Computed values

| formula | case | theory | f-projected spin magnetization within the atom's PAW sphere [electrons] |
|---|---|---|---|
| m-HfO2 | strontium-zirconium pair (SrHf–ZrHf), charge -1, spin 1/2, about C1 symmetry, nucleus: Sr with 7 O at 2.28 to 2.48 Å, part of the defect, 2.37 Å from the atom with the most spin | DFT-HSE06 | 0.002 |